NbCoF₆ (I4/m)
functional: r²SCAN+U
largest atomic moment: 2.60 μB
magnetisation: 0.00 T
lead of parallel spins over the best other order: -3 meV per magnetic atom